First-principles data

AlGa$_{2}$Mn$_{3}$ (1 0 0) surface [Cmmm], 7.6 Å thick film by HSE (remark: doubtful: it includes the strain energy of another functional's geometry) => E$_{surf}$ 0.83 J m-2
AuCo$_{2}$Se$_{4}$ [I4$_{1}$/amd] by HSEsol => DOS within ~0.4 eV of E$_{F}$ 0.292 states/eV per atom
TaZr$_{4}$S$_{10}$ [C2/m], two-dimensional crystal, 1 layer thick by r²SCAN+D3(BJ) => workfunction 5.35 eV
Hf3Zr4N7 [C2/m], neutral Hf vacancy (site 1 of 2), 42-atom cell, from the pure elements by r²SCAN => formation enthalpy 2.08 eV
Al$_{3}$AgSc$_{4}$ [Pmmm], scandium-site lanthanum (next to 8 Al), 1 of 16 replaced by HSE => energy of substitution 0.67 eV
DyH$_{2}$ [Fm$\bar{3}$m] by r²SCAN => DOS within ~0.2 eV of E$_{F}$ 2.678 states/eV per atom, avg. Fermi velocity v$_{F}$ 0.672 10⁵ m/s, spin polarization around the Fermi energy -92.07 %, maximum local spin moment 4.580 Bohr magnetons
Sn$_{5}$In$_{3}$ [Pmmm], neutral tin vacancy defect (site 2 of 4), supercell of 32 atoms, under indium-rich conditions by rev-vdW-DF2 (remark: doubtful: it includes the strain energy of another functional's geometry) => formation enthalpy 0.44 eV
ordered Hf$_{0.75}$Ti$_{0.25}$S$_{0.75}$Se$_{1.25}$ [Pm], two-dimensional crystal, layer count 2 by rVV10 => electron affinity 5.50 eV
InTi$_{4}$CuSe$_{8}$ [I$\bar{4}$m2], neutral selenium vacancy defect (next to 1 Cu and 3 Ti), 28-site supercell by r²SCAN => DOS within ~0.4 eV of E$_{F}$ 0.334 states/eV per atom, spin polarization around the Fermi energy 81.63 %, total magnetic moment per cell 7.911 Bohr magnetons, maximum local spin moment 0.926 Bohr magnetons
ZnCaSi (11$\bar{2}$0) surface [P6$_{3}$/mmc], 6.3 Å thick film by DFT-LDA => calculated band-gap energy 0.00 eV
Cu$_{4}$Co$_{4}$Ru [I4/mmm] by r²SCAN => calculated band-gap energy 0.00 eV
Bi2SeO6 [Ccce], (110) surface, 8.0 Å film by r²SCAN+D3(BJ)-ATM => E$_{vac}$ − E$_{VBM}$ 6.85 eV
SnPb$_{3}$S$_{4}$ [R$\bar{3}$m], neutral tin vacancy defect, 32-site supercell by r²SCAN => average outward displacement of the defect's nearest neighbors 0.086 Å, maximum displacement of a host atom from its unrelaxed position 0.120 Å
SnAgPt$_{6}$ [P4/mmm], neutral nitrogen interstitial, 32-site supercell by HSE03 => DOS within ~0.4 eV of E$_{F}$ 0.580 states/eV per atom
RuIr [I41/amd] by DFT-LDA (remark: doubtful: it includes the strain energy of another functional's geometry) => formation energy 0.00 eV per atom
Mo$_{3}$TaSe$_{4}$Te$_{4}$ [Cm], neutral oxygen interstitial, 24-atom simulation cell, with respect to the elemental phases by HSE (remark: doubtful: it includes the strain energy of another functional's geometry) => formation enthalpy -0.91 eV